{"compound": "cubic Al", "space_group": "Fm-3m, cubic", "system": "cleavage through a sheet of Pd on Al sites in the (111) plane, Γ_Pd = 3.63 nm⁻² (1 per 4 primitive 2D cells), cell charge q = 0, cleaved between atomic planes spaced by 2.30 Å", "method": "r2SCAN meta-GGA", "rigid separation energy (rigidly separated, far apart) [J/m²]": 1.905}
{"compound": "gas-phase reaction SnMe3(dmp) → SnMe3 + dmp", "system": "dmp: 3-dimethylaminopropyl", "method": "ωB97M-V//PBE0-D3(BJ)", "remark": "not checked against measurements", "bond dissociation enthalpy at 298 K [kJ/mol]": 288.6, "Gibbs energy of reaction at 298 K and 1 bar [kJ/mol]": 226, "Gibbs energy of reaction at 500 K and 1 bar [kJ/mol]": 183, "Gibbs energy of reaction at 700 K and 1 bar [kJ/mol]": 140}